r2SCAN gives T1-pentamolybdenum trisilicide (biaxial ε∥ = +1%, (001) plane) a density of states within about 0.4 eV of the Fermi energy of 0.597 states/eV per atom.
r2SCAN predicts that MoNbO8Ti2 (C2/m) (biaxial ε∥ = -3%, (010) plane) has a density of states within about 0.4 eV of the Fermi energy of 0.225 states/eV per atom, a spin polarization near the Fermi level of 58.92 % and a largest single-site spin moment (m_max) of 2.114 Bohr magnetons.
PBE predicts that AlAs3In5N3 (Cm) (under uniaxial strain of +1.5% in the [010] direction) has a density of states within about 0.4 eV of the Fermi energy of 0.060 states/eV per atom, a strain energy of 1.130 meV atom⁻¹ and a uniaxial normal stress (compression negative) of 1.300 GPa.
r2SCAN+rVV10 predicts that Co5Rh2Ru2Ta3 (Pmm2) (biaxial ε∥ = -3%, (001) plane) has a density of states within about 0.4 eV of the Fermi energy of 0.842 states/eV per atom.
r2SCAN predicts that InCu3O2 (Pmma) has a density of states within about 0.4 eV of the Fermi energy of 0.131 states/eV per atom.
PBEsol gives BiPtSb (R3) (biaxial ε∥ = -0.5%, (0001) plane) a density of states within about 0.4 eV of the Fermi energy of 0.271 states/eV per atom, a strain energy of 0.460 meV atom⁻¹ and a mean in-plane stress σ∥ (positive = tensile) of -0.697 GPa.
PBEsol predicts that Ni2O4Zn (I4_1/a) has a density of states within about 0.4 eV of the Fermi energy of 0.491 states/eV per atom, a spin polarization near the Fermi level of 80.96 % and a largest single-site spin moment (m_max) of 0.747 Bohr magnetons.
r2SCAN gives C3Ge3Pb2Si4 (P3m1) a density of states within about 0.4 eV of the Fermi energy of 0.230 states/eV per atom.